| formula | space group | case | functional | remark | result |
|---|---|---|---|---|---|
| monoclinic hafnium oxide | P21/c | tantalum on the hafnium site next to sulfur on the oxygen site (TaHf–SO), charge -1, spin 1, on the O site with 3 Hf at a mean 2.08 Å, about C1 symmetry, nucleus: Hf with 6 O at 2.04 to 2.34 Å and 1 S at 2.37 Å, 4.41 Å from the atom with the most spin | HSE | hardly checked against measurements for such a metal; the isotropic part lacks core polarization | principal ¹⁷⁷Hf hyperfine value (smallest in size) 9.62 MHz; principal ¹⁷⁷Hf hyperfine value (middle in size) 10.4 MHz; principal ¹⁷⁷Hf hyperfine value (largest in size) 11.7 MHz |
| aqueous cleavage of the Si-C bond of Si(OH)2-CH2 in the ring Si(OH)2CH2(SiH2CH2) (a cluster model of SiC or SiCO) by water | - | +3 explicit H2O, pure H2O, direct, no adduct | ωB97M-V/SMD//B3LYP-D4 | this method missed its lab check | Gibbs energy barrier at 25 °C (largest rise from the reactants or any minimum reached first) 123.2 kJ/mol; log10 of the Eyring rate per bond in s⁻¹ (25 °C, in pure water) -8.8 |
| a-InGaZnO (In:Ga:Zn = 3:2:1) | - | In atom (bonded to 5 O; 3.14 Å from the defect) at interstitial H (charge +1; as a hydroxyl; nearest metals Ga at 2.5 Å, In at 2.7 Å, Zn at 2.8 Å, Ga at 3.1 Å and In at 3.1 Å) | r²SCAN | not checked against measurements; a learned potential made the glass; includes a lasting rearrangement of the glass; without the cell's charged background, about 0.2 eV higher per unit of positive charge; with the core hole its sign may differ | initial-state In 1s binding-energy shift (relative to its element's mean in the defect-free film) 0.35 eV; initial-state In 1s binding-energy shift (relative to the same atom without the defect) 0.10 eV |
| surface reaction RuH2(PF3)4_ads → RuH2(PF3)3_ads + PF3_ads on Ru(0001) with an O precoverage of 7.5 × 10¹⁴ atoms/cm² | - | slab cell with a surface area of 1.59 nm² | harmonic transition-state theory on optB88-vdW//rev-vdW-DF2 | the same calculation in rev-vdW-DF2 missed its lab check on clean surfaces' barriers; an earlier saddle may be higher; may be too fast, as any rise to the separated fragments isn't counted; further bonds break past the saddle | log10 of the reaction probability per collision from the gas (300 °C, if the layer doesn't block it) -0.1 |
| the aqueous cleavage of the Si-H bond of Si-H on the dimer of a nine-atom cage cut from Si(100) and capped with H (a cluster model of silicon) by HF with H3O⁺ | - | 3 further explicit waters, etchant at 1 mol/L, its parts already together, direct path with no adduct | ωB97M-V/SMD//B3LYP-D4 | this method missed its lab check; a structure keeps a stray imaginary mode | Gibbs energy of the product complex relative to the separated reactants (25 °C) -33.6 kJ/mol |
| clean Ni(111) | - | ordered monolayer of the phosphonic acid C10H6F17O3P (R-PO(OH)2 → RPO3H* + ½ H2, R = 1H,1H,2H,2H-perfluorodecyl), 2.4 molecules/nm², 1 per cell | BEEF-vdW on rev-vdW-DF2 geometries | not checked against measurements; uncertain by about 0.2 μB | change in the ferromagnetic slab's spin moment on coating 0.2 μB per molecule |
| CH3CH2C on Al/Cu-terminated η2-CuAl(001) (axis setting b < c < a) | - | - | rev-vdW-DF2 | this method missed its lab check | formation energy (against CH4(g) and H2(g)) 2.66 eV |
| the aqueous cleavage of the Si-O bond of Si(OH)3-OPO(OH)2 (a cluster model of phosphosilicate glass) by water (helped by H3PO4) | - | 3 further explicit waters, etchant at 1 mol/L, associative path | r2SCAN-D4/SMD//B3LYP-D4 | this method missed its lab check | Gibbs energy of the reactant complex relative to the separated reactants (25 °C) -29.2 kJ/mol; Gibbs energy of the product complex relative to the separated reactants (25 °C) -20.8 kJ/mol |
| perovskite-phase BaTiO3 with Na occupying 4 of the Ba sites and Nb occupying 4 of the Ti sites in 8 formula units | - | single quasirandom atomic arrangement, relaxed to σij = 0 | r2SCAN+rVV10 | not checked against measurements | energy relative to 0.5 perovskite BaTiO3 + 0.5 perovskite NaNbO3 144.2 meV per formula unit |
| the reaction HfCp2(NH)* → HfCp2* + NH* on Hf/N-terminated HfN(100) | - | - | harmonic transition-state theory on rev-vdW-DF2 | this method missed its lab check on barriers; the barrier may be far too high, as the path may not begin at the reactant's lowest pose | log10 of the backward rate constant in s⁻¹ (300 °C, per site at unit coverages) 7.9 |
| amorphous In-Ga-O with In:Ga = 3:1 | - | O vacancy with one H 3.4 Å away (charge 0; as H on metal; the missing O was bonded to 2 In and 1 Ga; the metals nearest to the vacant site are In at 2.0 Å, In at 2.1 Å, In at 3.4 Å, In at 3.5 Å and In at 3.7 Å) | r²SCAN | not checked against measurements; a learned potential made the glass; this form is never the stable one in HSE06 | standard deviation of the whole ESR pattern from In, Ga and H hyperfine splittings 299.2 mT; standard deviation of the whole ESR pattern from In, Ga and H hyperfine splittings (without the nucleus that adds most) 148.7 mT; participation ratio of the spin (as a share of a cell of about 180 atoms) 0.040 |
| reaction Ni(CH2CHCH2)(Cp)* → Ni(Cp)* + CH2CHCH2* on Ni/Si-terminated NiSi(111) precovered with 2.6 H per nm² | - | slab cell with a surface area of 1.16 nm² | r2SCAN+rVV10//rev-vdW-DF2 | the same calculation in rev-vdW-DF2 missed its lab check on clean surfaces' barriers; the layer rearranges into a higher form than its reference, and a lower one may exist; the barrier may be too high, as the path starts above the reactants' lowest state | activation barrier from the adsorbed reactant 0.82 eV |
| a parallel bilayer of H-WTe2 in AbA BcB stacking | - | sites lettered from the bottom, anions in capitals | rev-vdW-DF2 with spin-orbit coupling | not checked against measurements | computed band gap 0.72 eV |
| SiH2Cl_ad on the mixed Co–Si termination of CoSi(100) already covered by Si adatoms at an areal density of 13.7 nm⁻² | - | slab cell with a surface area of 1.17 nm² | RPBE//rev-vdW-DF2 | the same calculation in rev-vdW-DF2 missed its lab check on clean surfaces | formation energy (against SiH4(g), HCl(g) and H2(g)) -1.25 eV; change in adsorption energy from the clean surface (positive if weaker) 0.14 eV |
| the second transition state in the aqueous cleavage of the Ge-S bond of Ge(OH)3-SGeH3 (a cluster model of sulfur-passivated germanium) by HF | - | 3 further explicit waters, etchant at 1 mol/L, associative path; at this point: H transfer | ωB97M-V/SMD//B3LYP-D4 | - | Ge-S Wiberg bond order (bond to the leaving group) 0.57; intrinsic atomic orbital charge on the central Ge 1.64 e; intrinsic atomic orbital charge on the leaving S -0.28 e |
| gallium vacancy near the interface of HfO2 with the (0001) surface of GaN | - | 6.1 Å inside GaN from its Ga-polar (0001) interface with HfO2 (interface 1), bonded to 4 N | HSE | one site in one model; not converged with the cell's size; this method missed its lab check; includes rebonding | mass-weighted displacement ΔQ between the charge states (-1/-3) 11.7 amu^½ Å |
| gaseous CoCp(CO)(OH2) | - | name: aqua(carbonyl)(cyclopentadienyl)cobalt | ωB97M-V//ωB97X-D3(BJ) | the singlet is spin-contaminated, so the true gap may differ much; a ground state's spin is unsure | electronic energy of the singlet relative to the triplet 0.39 eV |
| SiI adsorbed on Si-terminated TaSi2(10-12) precovered with 7.9 Si per nm² | - | 1.53 nm² cell | RPBE//rev-vdW-DF2 | the same calculation in rev-vdW-DF2 missed its lab check on clean surfaces; the surface itself rearranges | formation energy (against SiH4(g), HI(g) and H2(g)) -0.84 eV; change in adsorption energy from the clean surface (positive if weaker) 0.27 eV |
| the gas-phase reaction HfCp2Cl2 + Si(NH2)4 → Hf(NH2)CpCl2 + Si(NH2)3(cyclo[CHCHCHCHCH]) | - | second reactant: a molecular model of an amino group; surface modeled: silicon nitride | PBE0-D3(BJ)//ωB97X-D3(BJ) | not checked against measurements | reaction enthalpy at 298 K 113.5 kJ/mol |
| the gas-phase insertion MoCl5 + GeH2 → Mo(GeH2Cl)Cl4 | - | - | ωB97M-V//ωB97X-D3(BJ) | this method missed its lab check on transition metals' reaction enthalpies; the bond is only partly broken in the product | reaction enthalpy at 298 K -219.9 kJ/mol; Gibbs energy of reaction at 100 °C and 1 bar -157.9 kJ/mol; Gibbs energy of reaction at 200 °C and 1 bar -141.1 kJ/mol; Gibbs energy of reaction at 300 °C and 1 bar -124.4 kJ/mol; Gibbs energy of reaction at 400 °C and 1 bar -107.8 kJ/mol |
| otherwise hydrogen-terminated Si(110) surface | - | band of the scissor of BH2 bonded to Ge (one mode per cell) at the reacting site after the step BH3(g) → BH2* + H* (at two bonded surface atoms (bare Ge and bare Ge)), 1.3 nm² per periodic cell | rev-vdW-DF2 | the product may have lower forms | harmonic wavenumber 1085 cm-1 |
| BN (boron nitride) | F-43m | magnesium on the boron site next to carbon on the boron site (MgB–CB), charge -1, spin 1/2, about C1 symmetry, nucleus: N with 3 B at 1.49 to 1.50 Å, 2.09 Å from the atom with the most spin | r2SCAN on HSE06 geometries | this charge is never the stable one | quadrupole coupling eQVzz/h of ¹⁴N -1.65 MHz; net spin on the atom (in its Voronoi cell) 0.168 electrons |
| TiAl3 | I4/mmm | dissolved Sc, rich limits set by the pure elements or spontaneous vacancies, ignoring other compounds | PBEsol on r2SCAN geometries | the same calculation in r2SCAN missed its lab check; this route is in doubt | equilibrium activation energy of diffusion by Al vacancies, from its most stable site (Ti-rich) 2.95 eV; equilibrium activation energy of diffusion by Al vacancies, from its most stable site (Al-rich) 5.33 eV |
| isolated In(ads) at step B (triangular microfacet) of Pt(111) | - | - | transition-state theory on PBEsol | the same calculation in r2SCAN+rVV10 missed its lab check on barriers; only a scale, as the barrier is under 3 kT | rate per path of hopping on the terrace (250 °C) 1e+11 s⁻¹; rate per path of hopping on the terrace (400 °C) 1.9e+11 s⁻¹ |